| Crystal | System | Functional | Remark | Result |
|---|---|---|---|---|
| Pca2_1 ZrO2 (111) slab in vacuum (5 cation layers) | polar axis c, with 3 HCl taken up on each face per 46 Å² cell | r2SCAN+rVV10 | not checked against measurements; it may have no barrier to the lower form; only metastable | change from the bulk in the spacing between cation layers 1 and 2 (counted from the polarization's positive face) -0.2 %; change from the bulk in the spacing between cation layers 2 and 3 (counted from the polarization's positive face) 0.9 %; change from the bulk in the spacing between cation layers 3 and 4 (counted from the polarization's positive face) 0.8 %; change from the bulk in the spacing between cation layers 4 and 5 (counted from the polarization's positive face) 2.4 % |
| freestanding Hf0.5Zr0.5O2 membrane with (010) faces and 6 cation layers, derived from the monoclinic P21/c polymorph | Hf and Zr in alternate planes, at +1.5% biaxial strain, bare | r2SCAN+rVV10 | this method missed its lab check | change from the bulk in the spacing between cation layers 1 and 2 (counted from the surface, mean of both faces) -8.0 %; change from the bulk in the spacing between cation layers 2 and 3 (counted from the surface, mean of both faces) 2.2 %; change from the bulk in the spacing between cation layers 3 and 4 (counted from the surface, mean of both faces) -0.6 % |
| Pca2_1 HfO2 (101) slab in vacuum (4 cation layers) | polar axis c, 1×2 cell, with 1 × (O²⁻ added on the positive face and O²⁻ taken off on the negative face) per 73 Å² cell | r2SCAN+rVV10 | not checked against measurements; it may have no barrier to the lower form; only metastable | change from the bulk in the spacing between cation layers 1 and 2 (counted from the polarization's positive face) -10.1 %; change from the bulk in the spacing between cation layers 2 and 3 (counted from the polarization's positive face) 3.9 %; change from the bulk in the spacing between cation layers 3 and 4 (counted from the polarization's positive face) -7.6 % |